crystal & space group & method & result & measured \\
\hline
CsRbPtAs2 & Cmcm & DFT-HSE06 & calculated least direct gap 1.69 eV & - \\
Bi2Cd2Zr3S11 & P-3m1 & DFT-HSE06 & calculated least direct gap 1.74 eV & - \\
TlLu2AgSe4 & R-3m & DFT-HSE06 & calculated least direct gap 2.75 eV & - \\
alpha-NaFeO2 & R-3m & DFT-HSE06 & calculated least direct gap 3.49 eV & - \\
HfRuTe & F-43m & DFT-HSE06 & calculated least direct gap 0.75 eV & - \\
Li3Sr2CaAs3 & P-6m2 & DFT-r2SCAN & calculated least direct gap 1.63 eV & - \\
Bi4Te3Se3 & R-3m & DFT-HSE06 & calculated least direct gap 0.66 eV & - \\
Zr2Te3Cl4 & Cm & r²SCAN+D4 & calculated least direct gap 1.68 eV & - \\
Pt2InSe3 & R-3m & DFT-HSE06 & calculated least direct gap 0.72 eV & - \\
CuHgSbSe2S & Cmc21 & DFT-HSE06 & calculated least direct gap 1.26 eV & - \\
Na2SnF6 & P42/mnm & DFT-HSE06 & calculated least direct gap 7.67 eV & - \\
BaNiS2 & I212121 & DFT-HSE06 & calculated least direct gap 2.41 eV; density 4.52 g/cm³ & BaNiS2 (tetragonal, P4/nmm): density = 4.93 g/cm³ (single crystal, from cell volume, X-ray) \\
RbBaLaWO6 & R3 & DFT-HSE06 & calculated least direct gap 4.04 eV & - \\
Sr4FeRuO8 & Cmmm & r²SCAN+U & calculated least direct gap 1.20 eV & - \\
Hg2AuTe2F & P21 & DFT-HSE06 & calculated least direct gap 1.92 eV & - \\
K2GeAs2 & Ibam & DFT-HSE06 & calculated least direct gap 1.70 eV & - \\
Cs4BaU3O12 & R-3m & DFT-HSE06 & calculated least direct gap 3.76 eV & - \\
RbBaPaZrO6 & P4/nmm & DFT-HSE06 & calculated least direct gap 4.53 eV & - \\
BaPbCu4O4 & P2/c & DFT-HSE06 & calculated least direct gap 2.35 eV & - \\
KCaSb & P4/nmm & r²SCANh & calculated least direct gap 2.61 eV; density 2.85 g/cm³; energy above competing phases -67 meV/atom & - \\
CaLa2SnO6 & P21/c & DFT-PBE & calculated least direct gap 4.15 eV & - \\
GaSi2As & I-42d & DFT-HSE06 & calculated least direct gap 1.20 eV & - \\
LiBrF4 & P42/m & DFT-r2SCAN & calculated least direct gap 4.07 eV & - \\
Tl2LaBr5 & Cmcm & DFT-HSE06 & calculated least direct gap 4.17 eV & - \\
Y3BiSe2S4 & P21/m & DFT-HSE06 & calculated least direct gap 2.53 eV & - \\
Rb2InGaF6 & Fm-3m & DFT-HSE06 & calculated least direct gap 4.74 eV & - \\
InAl2P3 & Cmc21 & r²SCANh & calculated least direct gap 2.90 eV; density 3.29 g/cm³ & - \\
RbGd2F7 & C2/c & DFT-PBE & calculated least direct gap 4.58 eV & - \\
LuBiSe3 & C2/m & DFT-HSE06 & calculated least direct gap 2.19 eV & - \\
NiHfS2 & Pnma & DFT-HSE06 & calculated least direct gap 0.71 eV; calculated band gap with spin-orbit coupling 0.67 eV & - \\
LiSnCl3 & R3c & DFT-HSE06 & calculated least direct gap 4.65 eV & - \\
Cs2LiYBi2 & P-4m2 & DFT-HSE06 & calculated least direct gap 1.86 eV & - \\